Simulation summary

r²SCAN predicts that Hf3ZrO (Pm-3m) has a B0 of 139 GPa.

r2SCAN+rVV10 shifted to the HSE06 gap gives AgCs4CuP2 (C2/m) an index of refraction for b-polarized light (589 nm) of 2.58, a principal refractive index at 589 nm (28° from a) of 3.32 and a n(589 nm) at 27° from c of 3.54.